First-principles data

r2SCAN gives a Sc dopant on a Hf site in tetragonal HfO$_{2}$ (25% Sc) a computed widest gap near the Fermi level of 4.288 eV and a computed gap between filled and empty levels of 0.000 eV. In experiments on undoped HfO2 (phase not stated), the band gap is 5.8 eV (approximate value).